Computed values

ScAl5N6 (P3m1), +3% (0001) biaxial strain; r2SCAN meta-GGA; strain energy E_s: 22.96 meV per atom; average in-plane normal stress (+ tensile, − compressive): 10.67 GPa
CaAu4Ag2 (I4/mmm); r2SCAN meta-GGA; basal-plane ρ_e-ph at 300 K: 9.728 μΩ cm; c-axis electron-phonon resistivity at 300 K: 13.06 μΩ cm; electron-phonon interaction constant lambda: 0.330; mean free path l_e of conduction electrons at 300 K: 13.59 nm
AlLaNi2As2 (P-3m1); SevenNet-0 (machine-learned potential); cell volume per atom: 17 A^3/atom
Pt2CuAl (I4/mmm); OFR2; ΔH_f: -0.7 eV per atom